Simulation summary

PBEsol predicts that MgZr2Au (space group P4mm) (cell parameters taken from MgZr2Rh) has a density of states N(E) averaged over approximately EF ± 0.2 eV of 0.571 states/eV per atom, an average Fermi velocity of 4.072 10⁵ m/s, a direction-averaged Drude plasma frequency of 3.862 eV, an unscreened plasma energy in the basal plane of 3.851 eV, an intraband plasma frequency ωp (E ∥ c) of 3.885 eV and a product of resistivity and electron mean free path, averaged over directions of 15.64 10⁻¹⁶ Ω m². PBEsol gives In2GaN2As (space group P3m1) (remark: without LO-TO splitting) a maximum zone-center phonon frequency (no LO-TO splitting) of 528 cm⁻¹. r2SCAN predicts that kesterite Ag2ZnGeS4 (cell parameters taken from Ag2ZnSiS4) has a lowest zone-center optical phonon frequency (negative if imaginary) of 21.27 cm⁻¹, an average ε∞ of 6.517 and a polarization-averaged long-wavelength refractive index of 2.553. RPA@PBEsol predicts that TiNbMoRu (space group F-43m) (remark: doubtful: it includes the strain energy of another functional's geometry) has a formation enthalpy of -0.3 eV/atom.